Computed values

Crystal; Case; Theory; Remark; Result
amorphous In-Ga-Zn oxide (In:Ga:Zn = 3:1:1); In atom (bonded to 5 O at 2.04 to 2.24 Å), defect-free, quenched sample 5; r²SCAN with semicore states; "such values missed their lab check, which had only other elements; a learned potential made the glass"; ¹¹⁵In quadrupole coupling C_Q (eQV_zz/h) 184 MHz
amorphous In2O3 (a-In2O3); "In atom (bonded to 5 O; 2.60 Å from the defect) at two interstitial H from a split H2 (charge 0; as one H on metal and a hydroxyl; the metals nearest to either H are In at 1.9 Å, In at 2.1 Å, In at 2.6 Å, In at 2.6 Å and In at 3.1 Å)"; HSE06 on r²SCAN geometries; "such values missed their lab check, which had only other elements; a learned potential made the glass; includes a lasting rearrangement of the glass"; ¹¹⁵In quadrupole coupling C_Q (eQV_zz/h) -345 MHz
amorphous In-Ga oxide (In:Ga = 1:2); In atom (bonded to 6 O at 2.09 to 2.30 Å), defect-free, quenched sample 6; r²SCAN with semicore states; "such values missed their lab check, which had only other elements; a learned potential made the glass"; ¹¹⁵In quadrupole coupling C_Q (eQV_zz/h) 117 MHz
amorphous oxide with a metal composition of In:Ga:Zn = 2:3:1; "In atom (bonded to 6 O; 3.98 Å from the defect) at an O vacancy with one H 4.2 Å away (charge -1; as H on metal; the missing O was bonded to 2 In and 2 Ga; the metals nearest to the vacant site are In at 1.6 Å, Zn at 1.8 Å, Ga at 1.9 Å, Ga at 3.1 Å and Ga at 3.6 Å)"; HSE06 on r²SCAN geometries; "such values missed their lab check, which had only other elements; a learned potential made the glass; it may ionize in a larger cell; metals trap two of the electrons, and in HSE06 such forms are almost never as stable as charge +1"; ¹¹⁵In quadrupole coupling C_Q (eQV_zz/h) -256 MHz
amorphous oxide with a metal composition of In:Ga:Zn = 1:2:1; In atom (bonded to 5 O at 2.06 to 2.24 Å), melt-quench model no. 5, without defects; LAK on r²SCAN geometries; "such values missed their lab check, which had only other elements; a learned potential made the glass"; ¹¹⁵In quadrupole coupling C_Q (eQV_zz/h) -245 MHz
low-density non-crystalline InGaZnO4 (mass density 5.53 g/cm³); "In atom (bonded to 5 O; 3.90 Å from the defect) at interstitial H (charge -1; as H on metal; nearest metals Ga at 1.5 Å, Ga at 2.7 Å, Ga at 2.8 Å, Ga at 3.2 Å and Zn at 3.3 Å)"; r²SCAN; "such values missed their lab check, which had only other elements; a learned potential made the glass; usually not the lowest form at this charge; includes a lasting rearrangement of the glass"; "¹¹⁵In quadrupole coupling C_Q (eQV_zz/h) 287 MHz; quadrupolar asymmetry 0.22"
amorphous oxide with a metal composition of In:Ga:Zn = 1:1:2; "In atom (bonded to 6 O; 3.85 Å from the defect) at an O vacancy with one H 2.1 Å away (charge -1; as H on metal; the missing O was bonded to 2 Ga and 1 Zn; the metals nearest to the vacant site are Ga at 1.4 Å, Ga at 1.4 Å, Zn at 2.1 Å, In at 3.1 Å and Zn at 3.1 Å)"; HSE06 on r²SCAN geometries; "such values missed their lab check, which had only other elements; a learned potential made the glass; metals trap two of the electrons, and in HSE06 such forms are almost never as stable as charge +1"; ¹¹⁵In quadrupole coupling C_Q (eQV_zz/h) 325 MHz
amorphous In-Ga oxide (In:Ga = 3:1); "In atom (bonded to 6 O; to 7 O without the defect; 2.44 Å from the defect) at an O vacancy holding one H (charge +1; as H on metal; the missing O was bonded to 4 In; nearest metals In at 2.0 Å, In at 2.2 Å, In at 2.4 Å, In at 2.6 Å and In at 3.3 Å)"; HSE06 on r²SCAN geometries; "such values missed their lab check, which had only other elements; a learned potential made the glass"; ¹¹⁵In quadrupole coupling C_Q (eQV_zz/h) -216 MHz
amorphous InZnO_x (In/Zn = 5/1); In atom (bonded to 5 O at 2.07 to 2.23 Å), melt-quench model no. 4, without defects; LAK on r²SCAN geometries; "such values missed their lab check, which had only other elements; a learned potential made the glass"; ¹¹⁵In quadrupole coupling C_Q (eQV_zz/h) -140 MHz
amorphous oxide with a metal composition of In:Ga:Zn = 4:1:1; "In atom (with a share of the trapped electrons; neighbours O at 2.16, 2.16, 2.21, 2.23 and 2.26 Å; nearest metal Ga at 2.93 Å; 3.87 Å from the defect) at interstitial H (charge -1; as a hydroxyl; nearest metals In at 2.4 Å, Ga at 2.5 Å, In at 2.5 Å, In at 2.6 Å and Zn at 2.7 Å)"; LAK on r²SCAN geometries; "such values missed their lab check, which had only other elements; a learned potential made the glass; it may ionize in a larger cell; metals trap two of the electrons, and in HSE06 such forms are almost never as stable as charge +1; includes a lasting rearrangement of the glass"; "¹¹⁵In quadrupole coupling C_Q (eQV_zz/h) 104 MHz; quadrupolar asymmetry 0.28"
amorphous oxide with a metal composition of In:Ga:Zn = 3:2:1; "In atom (with a share of the trapped electrons; neighbours O at 2.20, 2.26, 2.28 and 2.36 Å; nearest metal In at 2.95 Å; 1.86 Å from the defect) at an O vacancy holding one H (charge -1; as H on metal; the missing O was bonded to 1 In, 1 Ga and 1 Zn; nearest metals In at 1.9 Å, Ga at 2.0 Å, Zn at 2.4 Å, In at 2.5 Å and Ga at 3.0 Å)"; r²SCAN; "such values missed their lab check, which had only other elements; a learned potential made the glass; it may ionize in a larger cell; metals trap two of the electrons, and in HSE06 such forms are almost never as stable as charge +1; includes a lasting rearrangement of the glass; the sign means little, as η is near 1"; "¹¹⁵In quadrupole coupling C_Q (eQV_zz/h) -220 MHz; quadrupolar asymmetry 1"
amorphous InGaO_x (In/Ga = 2/1); "In atom (bonded to 6 O; 3.48 Å from the defect) at an O vacancy (charge +2; the missing O was bonded to 2 In and 1 Ga; nearest metals In at 2.0 Å, In at 2.1 Å, Ga at 2.4 Å, In at 2.9 Å and Ga at 3.4 Å)"; r²SCAN; "such values missed their lab check, which had only other elements; a learned potential made the glass; includes a lasting rearrangement of the glass"; "¹¹⁵In quadrupole coupling C_Q (eQV_zz/h) -164 MHz; quadrupolar asymmetry 0.81"
amorphous oxide with a metal composition of In:Ga:Zn = 5:1:6; "In atom (bonded to 5 O; 3.82 Å from the defect) at an O vacancy with one H 2.5 Å away (charge -1; as H on metal; the missing O was bonded to 2 In and 2 Zn; the metals nearest to the vacant site are In at 1.6 Å, In at 1.9 Å, In at 2.5 Å, Zn at 2.5 Å and Zn at 2.8 Å)"; LAK on r²SCAN geometries; "such values missed their lab check, which had only other elements; a learned potential made the glass; it may ionize in a larger cell; metals trap two of the electrons, and in HSE06 such forms are almost never as stable as charge +1; includes a lasting rearrangement of the glass"; ¹¹⁵In quadrupole coupling C_Q (eQV_zz/h) 230 MHz
amorphous InGaO_x (In/Ga = 1/1); "In atom (bonded to 5 O; 3.45 Å from the defect) at an O vacancy (charge 0; the missing O was bonded to 3 Ga; nearest metals Ga at 1.4 Å, Ga at 1.9 Å, Ga at 2.3 Å, In at 3.4 Å and Ga at 3.7 Å)"; LAK on r²SCAN geometries; "such values missed their lab check, which had only other elements; a learned potential made the glass"; ¹¹⁵In quadrupole coupling C_Q (eQV_zz/h) -145 MHz
amorphous In-Ga-Zn oxide (In:Ga:Zn = 10:1:1); In atom (bonded to 5 O at 2.08 to 2.24 Å), defect-free, quenched sample 5; LAK on r²SCAN geometries; "such values missed their lab check, which had only other elements; a learned potential made the glass"; ¹¹⁵In quadrupole coupling C_Q (eQV_zz/h) 200 MHz
amorphous oxide with a metal composition of In:Ga:Zn = 2:1:2; In atom (bonded to 5 O at 2.06 to 2.39 Å), melt-quench model no. 5, without defects; LAK on r²SCAN geometries; "such values missed their lab check, which had only other elements; a learned potential made the glass; the sign means little, as η is near 1"; ¹¹⁵In quadrupole coupling C_Q (eQV_zz/h) -308 MHz
amorphous InZnO_x (In/Zn = 1/2); "In atom (bonded to 5 O; 3.91 Å from the defect) at interstitial H (charge -1; as H on metal; nearest metals Zn at 1.6 Å, In at 1.8 Å, Zn at 2.3 Å, Zn at 3.3 Å and In at 3.4 Å)"; LAK on r²SCAN geometries; "such values missed their lab check, which had only other elements; a learned potential made the glass; usually not the lowest form at this charge"; ¹¹⁵In quadrupole coupling C_Q (eQV_zz/h) 210 MHz
amorphous oxide with a metal composition of In:Ga:Zn = 2:1:1; "In atom (bonded to 6 O; 3.44 Å from the defect) at an O vacancy holding two H (charge +2; as one H on metal and a hydroxyl; the missing O was bonded to 1 In, 2 Ga and 1 Zn; nearest metals Ga at 1.7 Å, Zn at 2.0 Å, In at 2.2 Å, Ga at 2.9 Å and In at 3.8 Å)"; r²SCAN; "such values missed their lab check, which had only other elements; a learned potential made the glass"; "¹¹⁵In quadrupole coupling C_Q (eQV_zz/h) 197 MHz; quadrupolar asymmetry 0.46"
amorphous InZnO_x (In/Zn = 2/1); In atom (bonded to 6 O at 2.17 to 2.33 Å), melt-quench model no. 4, without defects; r²SCAN with semicore states; "such values missed their lab check, which had only other elements; a learned potential made the glass"; ¹¹⁵In quadrupole coupling C_Q (eQV_zz/h) -166 MHz
amorphous oxide with a metal composition of In:Ga:Zn = 2:1:3; "In atom (bonded to 5 O; 2.90 Å from the defect) at interstitial H (charge -1; as a hydroxyl; nearest metals Ga at 2.3 Å, In at 2.7 Å, Zn at 2.7 Å, In at 2.9 Å and In at 3.0 Å)"; r²SCAN; "such values missed their lab check, which had only other elements; a learned potential made the glass; the structure isn't a minimum in HSE06; it may ionize in a larger cell; metals trap two of the electrons, and in HSE06 such forms are almost never as stable as charge +1"; "¹¹⁵In quadrupole coupling C_Q (eQV_zz/h) -222 MHz; quadrupolar asymmetry 0.78"
amorphous InZnO_x (In/Zn = 1/5); "In atom (bonded to 5 O; 2.62 Å from the defect) at interstitial H (charge -1; as a hydroxyl; nearest metals Zn at 2.3 Å, Zn at 2.3 Å, Zn at 2.6 Å, In at 2.6 Å and In at 2.6 Å)"; LAK on r²SCAN geometries; "such values missed their lab check, which had only other elements; a learned potential made the glass; metals trap two of the electrons, and in HSE06 such forms are almost never as stable as charge +1"; ¹¹⁵In quadrupole coupling C_Q (eQV_zz/h) 295 MHz